Simulation summary

We ran HISS on the cubic YScAuAg (110) surface (F-43m) (7.4 Å film) (remark: doubtful: it includes the strain energy of another functional's geometry) and found that its surface energy γ is 1.2 J/m2.
We ran LDA on monoclinic PbCd2Se3 (C2/c) (remark: doubtful: it includes the strain energy of another functional's geometry) and found that its formation energy per atom is -0.5 eV atom⁻¹.